## RbK2LiGe3Si (space group Pnma)
r2SCAN results
theoretical band gap: 1.74 eV

## thortveitite-type Yb2Si2O7
r2SCAN results
formation energy: -3.30 eV/atom